The carbon–tin complex (C(O)–Sn(Hf)) in baddeleyite-type HfO₂ (oxygen site having 4 hafnium neighbours, mean distance 2.20 Å, excess of spin-up over spin-down worth 1 μB at charge -1 and 0 μB at charge -2) was studied in r²SCAN (remark: one charge is never the lowest (negative U); such energies were too low in their lab check), where its vertical emission energy if radiative (electron capture at charge -1) equals 1.34 eV and its vertical photoionization energy (electron release from charge -2) equals 3.18 eV.
Within HISS, a pair made of an arsenic-for-silicon substitution and a vanadium-for-silicon substitution in 4H-SiC (hk configuration on Si sites, total magnetic moment 1 μ_B for q = +1 and 2 μ_B for q = 0) (remark: such values missed their lab check) is found to have a vertical emission energy if radiative (electron capture at charge +1) of 1.71 eV, a vertical photoionization energy (electron release from charge 0) of 2.56 eV, a vertical emission energy if radiative (hole capture at charge 0) of 1.12 eV and a vertical photoionization energy (hole release from charge +1) of 1.97 eV.